First-principles data

InGaZnO₄ in a low-density amorphous state at 5.24 g/cm³, Zn atom (bonded to 5 O at 1.97 to 2.16 Å), no defects, quench #2 by r²SCAN (remark: such values missed their lab check; a learned potential made the glass; the sign means little, as η is near 1) => quadrupole coupling C_Q of ⁶⁷Zn 18.7 MHz, field-gradient asymmetry η 0.90
amorphous In-Ga-Zn oxide (In:Ga:Zn = 2:2:1), Zn atom (bonded to 5 O at 1.97 to 2.19 Å), defect-free, quenched sample 6 by LAK on r²SCAN geometries (remark: such values missed their lab check; a learned potential made the glass) => quadrupole coupling C_Q of ⁶⁷Zn -9.7 MHz
amorphous oxide with a metal composition of In:Ga:Zn = 1:1:2, Zn atom (bonded to 4 O; 3.53 Å from the defect) at an O vacancy holding one H (charge +1; as H on metal; the missing O was bonded to 1 Ga and 2 Zn; nearest metals Ga at 1.8 Å, Zn at 2.0 Å, Zn at 2.5 Å, Zn at 3.5 Å and Zn at 3.7 Å) by LAK on r²SCAN geometries (remark: such values missed their lab check; a learned potential made the glass; the sign means little, as η is near 1) => quadrupole coupling C_Q of ⁶⁷Zn 24.8 MHz
amorphous oxide with a metal composition of In:Ga:Zn = 1:3:6, Zn atom (bonded to 4 O; 2.69 Å from the defect) at interstitial H (charge +1; as a hydroxyl; nearest metals Zn at 2.4 Å, Zn at 2.5 Å, Zn at 2.7 Å, Ga at 2.9 Å and In at 2.9 Å) by r²SCAN (remark: such values missed their lab check; a learned potential made the glass; the sign means little, as η is near 1) => quadrupole coupling C_Q of ⁶⁷Zn 12.7 MHz, field-gradient asymmetry η 0.92
amorphous oxide with a metal composition of In:Ga:Zn = 3:1:1, Zn atom (bonded to 3 O and 1 H; to 4 O without the defect; 1.75 Å from the defect) at interstitial H (charge -1; as H on metal; nearest metals Zn at 1.6 Å, Zn at 1.7 Å, In at 2.6 Å, In at 2.7 Å and In at 3.5 Å) by LAK on r²SCAN geometries (remark: such values missed their lab check; a learned potential made the glass; usually not the lowest form at this charge; includes a lasting rearrangement of the glass; the sign means little, as η is near 1) => quadrupole coupling C_Q of ⁶⁷Zn 29.5 MHz
amorphous indium zinc oxide with an atomic In:Zn ratio of 1:3, Zn atom (with a share of the trapped electrons; neighbours O at 1.93, 1.95 and 2.08 Å; nearest metal Zn at 2.44 Å; 1.69 Å from the defect) at an O vacancy holding one H (charge -1; as H on metal; the missing O was bonded to 4 Zn; nearest metals Zn at 1.3 Å, Zn at 1.7 Å, Zn at 1.7 Å, Zn at 2.8 Å and In at 3.3 Å) by LAK on r²SCAN geometries (remark: such values missed their lab check; a learned potential made the glass; it may ionize in a larger cell; metals trap two of the electrons, and in HSE06 such forms are almost never as stable as charge +1; includes a lasting rearrangement of the glass; the sign means little, as η is near 1) => quadrupole coupling C_Q of ⁶⁷Zn 25.3 MHz, field-gradient asymmetry η 0.88
amorphous oxide with a metal composition of In:Ga:Zn = 4:2:3, Zn atom (bonded to 4 O; 2.50 Å from the defect) at interstitial H (charge +1; as a hydroxyl; nearest metals Zn at 2.4 Å, In at 2.5 Å, Zn at 2.5 Å, In at 2.6 Å and In at 2.6 Å) by LAK on r²SCAN geometries (remark: such values missed their lab check; a learned potential made the glass) => quadrupole coupling C_Q of ⁶⁷Zn 16.9 MHz
amorphous In-Ga-Zn oxide (In:Ga:Zn = 1:3:2), Zn atom (bonded to 4 O at 1.92 to 2.22 Å), defect-free, quenched sample 7 by HSE06 on r²SCAN geometries (remark: such values missed their lab check; a learned potential made the glass) => quadrupole coupling C_Q of ⁶⁷Zn 36.2 MHz
amorphous indium zinc oxide with an atomic In:Zn ratio of 1:1, Zn atom (bonded to 4 O; 3.87 Å from the defect) at an O vacancy (charge +2; the missing O was bonded to 1 In and 3 Zn; nearest metals Zn at 2.0 Å, Zn at 2.2 Å, Zn at 2.5 Å, In at 2.6 Å and Zn at 3.4 Å) by r²SCAN (remark: such values missed their lab check; a learned potential made the glass) => quadrupole coupling C_Q of ⁶⁷Zn 11.2 MHz, field-gradient asymmetry η 0.24
amorphous oxide with a metal composition of In:Ga:Zn = 3:1:2, Zn atom (neighbours O at 1.92, 1.98 and 2.03 Å; H at 1.71 Å; nearest metal In at 2.88 Å; 1.71 Å from the defect) at an O vacancy holding one H (charge +1; as H on metal; the missing O was bonded to 2 In, 1 Ga and 1 Zn; nearest metals Zn at 2.0 Å, In at 2.1 Å, Ga at 2.3 Å, In at 2.5 Å and Zn at 3.2 Å) by r²SCAN (remark: such values missed their lab check; a learned potential made the glass) => quadrupole coupling C_Q of ⁶⁷Zn -18.3 MHz, field-gradient asymmetry η 0.52
amorphous oxide with a metal composition of In:Ga:Zn = 1:1:4, Zn atom (bonded to 5 O; 3.81 Å from the defect) at interstitial H (charge +1; as a hydroxyl; nearest metals Zn at 2.5 Å, Zn at 2.5 Å, Zn at 2.6 Å, Zn at 2.7 Å and Ga at 3.2 Å) by HSE06 on r²SCAN geometries (remark: such values missed their lab check; a learned potential made the glass) => quadrupole coupling C_Q of ⁶⁷Zn 18.2 MHz
amorphous indium zinc oxide with an atomic In:Zn ratio of 2:1, Zn atom (bonded to 4 O at 1.91 to 2.12 Å), no defects, quench #1 by r²SCAN with semicore states (remark: such values missed their lab check; a learned potential made the glass) => quadrupole coupling C_Q of ⁶⁷Zn 21.4 MHz
amorphous oxide with a metal composition of In:Ga:Zn = 2:1:3, Zn atom (bonded to 5 O; to 4 O without the defect; 2.46 Å from the defect) at interstitial H (charge -1; as a hydroxyl; nearest metals Ga at 2.4 Å, Zn at 2.5 Å, Zn at 2.5 Å, In at 2.5 Å and Zn at 2.6 Å) by HSE06 on r²SCAN geometries (remark: such values missed their lab check; a learned potential made the glass; it may ionize in a larger cell; metals trap two of the electrons, and in HSE06 such forms are almost never as stable as charge +1; includes a lasting rearrangement of the glass; the sign means little, as η is near 1) => quadrupole coupling C_Q of ⁶⁷Zn -21.9 MHz
amorphous indium zinc oxide with an atomic In:Zn ratio of 1:5, Zn atom (bonded to 4 O; 3.40 Å from the defect) at an O vacancy holding one H (charge -1; as H on metal; the missing O was bonded to 1 In and 3 Zn; nearest metals Zn at 1.8 Å, Zn at 2.2 Å, In at 2.3 Å, Zn at 2.5 Å and Zn at 3.1 Å) by HSE06 on r²SCAN geometries (remark: such values missed their lab check; a learned potential made the glass; it may ionize in a larger cell; metals trap two of the electrons, and in HSE06 such forms are almost never as stable as charge +1) => quadrupole coupling C_Q of ⁶⁷Zn 16.3 MHz
amorphous oxide with a metal composition of In:Ga:Zn = 1:2:1, Zn atom (bonded to 4 O; 3.87 Å from the defect) at interstitial H (charge +1; as a hydroxyl; nearest metals Zn at 2.4 Å, In at 2.6 Å, In at 2.6 Å, Ga at 2.9 Å and Ga at 3.0 Å) by HSE06 on r²SCAN geometries (remark: such values missed their lab check; a learned potential made the glass) => quadrupole coupling C_Q of ⁶⁷Zn 27.9 MHz
amorphous oxide with a metal composition of In:Ga:Zn = 2:1:2, Zn atom (bonded to 4 O; 3.38 Å from the defect) at an O vacancy holding one H (charge -1; as H on metal; the missing O was bonded to 3 In and 1 Ga; nearest metals Ga at 1.6 Å, In at 2.2 Å, In at 2.4 Å, In at 2.5 Å and Ga at 3.4 Å) by r²SCAN (remark: such values missed their lab check; a learned potential made the glass; the structure isn't a minimum in HSE06; it may ionize in a larger cell; metals trap two of the electrons, and in HSE06 such forms are almost never as stable as charge +1; the sign means little, as η is near 1) => quadrupole coupling C_Q of ⁶⁷Zn -18.3 MHz, field-gradient asymmetry η 0.91